Formula  Space group  Case  Functional  Remark  C<sub>Q</sub>(¹⁰¹Ru) [MHz]
tetragonal strontium titanium oxide  I4/mcm, tetragonal  Ru atom occupying a Ti lattice site, charge 0, spin 1, about C1 symmetry, nucleus: Ru with 6 O at 1.90 to 2.01 Å, part of the defect and with the most spin  DD-PBE0 on HSE06 geometries  not checked against measurements; some of the distortion may be the host's own  111